DFT results

Q: What does r2SCAN+rVV10 give for the reaction Si3H8 → SiH(SiH3)2* + H* (with one of the surface's OH pulled off it and onto the Si in the product's settled form, so that the unit has no bond to the surface) on amorphous Al2O3 with 7.2 OH per nm² (1.11 nm² cell) (remark: one patch of a glass that a learned potential made; the slab has a lower form)?
A: The Si–O separation at the saddle point for the bond that forms is 1.73 Å, the H–Al separation at the saddle point for the bond that forms is 1.71 Å, the Si–H separation at the saddle point for the bond that breaks is 2.05 Å and the lower limit of the transition-state imaginary frequency is 67 cm⁻¹.

Task: estimate the r2SCAN+rVV10 result for the reaction C3H9Si* + H2O → C3H10OSi + H* at a full inhibitor layer of (dimethylamino)trimethylsilane (bound by SiMe3(NMe2) + H* → SiC3H9* + C2H7N; 2.5 per nm²) on model Ru native oxide: disordered RuO2 overlayer on Ru(0001), 3.8 OH per nm² (surface cell area 1.57 nm²) (remark: one patch of a glass that a learned potential made).
Answer: Si–O separation at the saddle point for the bond that forms 1.94 Å, H–O separation at the saddle point for the bond that forms 1.09 Å, O–H separation at the saddle point for the bond that breaks 1.36 Å, Si–O separation at the saddle point for the bond that breaks 1.87 Å and lower limit of the transition-state imaginary frequency 492 cm⁻¹